Computed values

| Formula | Case | Functional | Remark | Result |
|---|---|---|---|---|
| amorphous HfO₂ with 6.7×10¹⁴ OH/cm² | MoO2Cl2 adsorbed on a full inhibitor layer of 3-hexyne (bound by hexyne + H* → C6H11*; 2.5 per nm²), less one molecule per cell,, 1.19 nm² supercell | transition-state theory on optB88-vdW//r²SCAN+rVV10 | not checked against measurements; one patch of a glass that a learned potential made; with estimated vibrations | Arrhenius E_a for molecular desorption at 400 °C 0.99 eV; log10 of the molecular desorption rate constant in s⁻¹ at 250 °C 8.4; log10 of the molecular desorption rate constant in s⁻¹ at 400 °C 10.5; log10 of the molecular desorption rate constant in s⁻¹ at 550 °C 11.9 |
| bare Cu(111) slab | reaction Hf(NMe2)4 → C8H23HfN4* + H* (by C-H scission; Hf(NMe2)4 = tetrakis(dimethylamido)hafnium) at a full inhibitor layer of butanoic acid (bound by nPrCOOH → C4H7O2* + ½ H2; 6.1 per nm²), less one molecule per cell,, surface cell area 1.48 nm², p = 10 Pa | transition-state theory on optB88-vdW//r²SCAN+rVV10 | not checked against measurements; an unconfirmed saddle; the inhibitors move aside, over an unknown barrier; with estimated vibrations | Arrhenius E_a of the reaction from the adsorbed state at 250 °C 2.35 eV; log10 k_fwd (k_fwd in s⁻¹, adsorbed reactant) at 250 °C -12.8; log10 of the reaction probability per impingement at T = 250 °C -25.2 |
| pristine (100) surface of TiN | reaction AlH3(NMe3) → AlH2(NMe3)* + H* (AlH3(NMe3) = trihydrido(trimethylamine)aluminium), 1.16 nm² supercell | r²SCAN+rVV10 | its electronic state is in doubt | d_TS(Al–H) of the bond cleaved in the reaction 4.00 Å; lower bound on the magnitude of the imaginary vibrational frequency at the transition state 493 1/cm |
| bare W(110) | reaction Hf(NMe2)4 → Hf(NMe2)3* + NMe2* (Hf(NMe2)4 = tetrakis(dimethylamido)hafnium) at a full inhibitor layer of pentanenitrile (bound by BuCN → C5H8N* + ½ H2; 2.7 per nm²), 1.48 nm² cell | r²SCAN+rVV10 | not checked against measurements | TS energy relative to separated reactants 0.84 eV; E_a from the adsorbed state 1.76 eV; change in transition-state energy due to the inhibitor (inhibited − uninhibited, most favorable site on each) 4.43 eV; ΔE, separated reactants → adsorbed products 0.26 eV |
| methylated amorphous SiO₂ with 2.8 Si-CH₃/nm² and 1.4 OH/nm² (model of SiOCH) | reaction Mo(PhEt)2 → Mo(PhEt)* + PhEt (Mo(PhEt)2 = bis(ethylbenzene)molybdenum), surface cell area 1.45 nm², p = 10 Pa | transition-state theory on r²SCAN+rVV10 | this method missed its lab check on sticking probabilities; a higher saddle may lie on the way; a lower path may exist; an approximate top, which may be no true saddle; one patch of a glass that a learned potential made; the saddle covers only part of the step; the saddle may be that of another motion; the slab may have a lower form | Arrhenius E_a of the reaction from the adsorbed state at 250 °C 2.36 eV; lg(k_rev/s⁻¹), T = 250 °C 12.2; log10 of the reaction probability per impingement at T = 250 °C -21.0 |
| disordered RuO2 layer on Ru(0001), with 3.8 OH per nm² (a model of ruthenium's native oxide) | reaction Hf(NMe2)4 → C8H23HfN4* + H* (by C-H scission; Hf(NMe2)4 = tetrakis(dimethylamido)hafnium) at a full inhibitor layer of butanethiol (bound by BuSH + OH* → C4H9S* + H2O; 3.8 per nm²), less one molecule per cell,, 1.57 nm² cell | optB88-vdW//r²SCAN+rVV10 | not checked against measurements; an unconfirmed saddle; its electronic state is in doubt; one patch of a glass that a learned potential made; the reference layer relaxed to a lower form | TS energy relative to separated reactants 0.09 eV; change in transition-state energy due to the inhibitor (inhibited − uninhibited, most favorable site on each) 2.01 eV |
| 1 ML H(fcc)/Ru(0001) | reaction RuCp2 → Ru(C5H5)* + C5H5* (RuCp2 = bis(cyclopentadienyl)ruthenium), 1.01 nm² supercell | RPBE//r²SCAN+rVV10 | r2SCAN+rVV10 missed its lab check on barriers; the saddle covers only part of the step; the saddle may be that of another motion | E_a from the adsorbed state 2.72 eV; TS energy relative to separated reactants 2.97 eV |
| non-crystalline Si₃N₄ with 4.3 surface NH₂ and 4.3 surface NH per square nanometer | reaction N-H* + Hf(NMe2)4 → N-Hf(NMe2)3* + HNMe2 (Hf(NMe2)4 = tetrakis(dimethylamido)hafnium) at a full inhibitor layer of pinacolborane (bound by HBpin + H* → BC6H12O2* + H2; 1.7 per nm²), less one molecule per cell,, 1.16 nm² supercell | ωB97M-V//r²SCAN+rVV10 | not checked against measurements; crowded by its periodic images; its edge-sharing tetrahedra may be unusually reactive; one patch of a glass that a learned potential made; the slab has a lower form | E_a from the adsorbed state 0.33 eV |